formula & space group & case & method & remark & result \\
\hline
monoclinic MoWCoNi$_2$Si$_4$ & C2 & at 4 gigapascals & DFT-PBEsol & - & density of states within about 0.4 eV of the Fermi level 0.507 states/eV per atom \\
monoclinic Cu$_5$Au$_5$Sn$_2$ & P2 & - & BEEF-vdW & - & density of states within about 0.4 eV of the Fermi level 0.285 states/eV per atom \\
monoclinic TiWPd$_2$Si$_2$ & P2$_1$/m & constrained to the TiWNi$_2$Si$_2$ lattice & DFT-r2SCAN & - & density of states within about 0.4 eV of the Fermi level 0.504 states/eV per atom \\
tetragonal GdCo$_2$Ge$_2$ & I4/mmm & shear strain of +1.5% between the [001] and [100] directions & DFT-PBEsol & - & density of states within about 0.4 eV of the Fermi level 0.727 states/eV per atom; energy relative to the unstrained cell 0.996 meV/atom; shear stress 1.390 GPa \\
orthorhombic Sc$_6$CrIr$_5$ & Immm & at 1.5 gigapascals & MVS & - & density of states within about 0.4 eV of the Fermi level 0.218 states/eV per atom; spin polarisation near the Fermi level 22.83 %; largest spin moment on one atom 3.646 μB \\
CrZr2NbN4 & I-4m2 & spins alternating (101) planes & DFT-r2SCAN & - & density of states within about 0.4 eV of the Fermi level 0.341 states/eV per atom; largest spin moment on one atom 3.012 μB \\
orthorhombic Co$_3$Zn$_2$B$_2$ & Cmmm & non-spin-polarized & DFT-HSE06 & doubtful: the average over energy may be far from the value at the Fermi level itself, and can even change the other way & density of states within about 0.4 eV of the Fermi level 0.321 states/eV per atom \\
Rh2ZnPdBi8 & Fmmm & - & r2SCAN+D3(BJ)-ATM & - & density of states within about 0.4 eV of the Fermi level 0.363 states/eV per atom \\
trigonal Cr$_4$ZrSe$_8$ & P$\bar{3}$m1 & non-spin-polarized & vdW-DF2 & - & density of states within about 0.4 eV of the Fermi level 1.305 states/eV per atom \\
orthorhombic CuAu$_3$Ag$_2$In$_4$Sn$_2$ & Fmm2 & - & HISS & doubtful & density of states within about 0.4 eV of the Fermi level 0.341 states/eV per atom \\
Ta3Ge & I-4 & on the lattice of Ta3Si & DFT-r2SCAN & - & density of states within about 0.4 eV of the Fermi level 0.593 states/eV per atom; shear modulus (Hill average) 84.99 GPa; Young's modulus (Hill average) 227.6 GPa; elastic constant C11 325.4 GPa; elastic constant C12 212.3 GPa; elastic constant C13 160.0 GPa \\
trigonal AlGa$_5$N$_5$As & P3m1 & at 12 gigapascals & r2SCAN+rVV10 & - & density of states within about 0.4 eV of the Fermi level 0.104 states/eV per atom \\
cubic PuIn$_3$ & Pm$\bar{3}$m & - & LDA (VWN) & - & density of states within about 0.4 eV of the Fermi level 1.588 states/eV per atom; largest spin moment on one atom 5.096 μB \\
trigonal HfNbS$_4$ & P$\bar{3}$m1 & - & HSE03 & - & density of states within about 0.4 eV of the Fermi level 0.304 states/eV per atom \\
orthorhombic Ti$_3$Co$_5$Al$_4$ & Pmm2 & - & DFT-r2SCAN & - & density of states within about 0.4 eV of the Fermi level 0.565 states/eV per atom; spin polarisation near the Fermi level -1.91 %; largest spin moment on one atom 1.162 μB \\
trigonal Pt$_2$PdSe$_6$ & P$\bar{3}$1m & P$\bar{3}$1m-ordered, unlike-pair fraction 33% & r2SCAN+D3(BJ) & - & density of states within about 0.4 eV of the Fermi level 0.289 states/eV per atom; energy relative to the P-31m order with 67% unlike pairs 3.611 meV/atom \\
rhombohedral Ta$_7$Ni$_6$ & R$\bar{3}$m & - & WC & - & density of states within about 0.4 eV of the Fermi level 0.940 states/eV per atom \\
tetragonal Mn$_2$CoPd$_9$ & I4/mmm & I4/mmm-ordered, unlike-pair fraction 56% & DFT-PBEsol & - & density of states within about 0.4 eV of the Fermi level 1.053 states/eV per atom; spin polarisation near the Fermi level -22.83 %; largest spin moment on one atom 3.830 μB; energy relative to the P4/mmm order 1.813 meV/atom \\
monoclinic FeO$_2$I & C2/m & - & SOGGA & - & density of states within about 0.4 eV of the Fermi level 0.788 states/eV per atom; largest spin moment on one atom 3.644 μB \\
cubic LuAg$_7$O$_{12}$ & Im$\bar{3}$ & - & DFT-HSE06 & - & density of states within about 0.4 eV of the Fermi level 0.214 states/eV per atom \\
AuAlF5 & P4/n & - & DFT (LDA) & doubtful: differences from other cells or methods may come from unequal k-meshes, smearings or other settings & density of states within about 0.4 eV of the Fermi level 0.273 states/eV per atom \\
orthorhombic YCrB$_4$ & Cmmm & - & vdW-DF-cx & - & density of states within about 0.4 eV of the Fermi level 0.215 states/eV per atom \\
orthorhombic CoAu$_2$In & Pmmm & - & HSE03 & - & density of states within about 0.4 eV of the Fermi level 0.287 states/eV per atom; largest spin moment on one atom 1.969 μB \\
triclinic FeCo$_2$NiPd & P$\bar{1}$ & P$\bar{1}$-ordered, unlike-pair fraction 60% & WC & - & density of states within about 0.4 eV of the Fermi level 1.014 states/eV per atom; spin polarisation near the Fermi level -61.49 %; largest spin moment on one atom 2.687 μB \\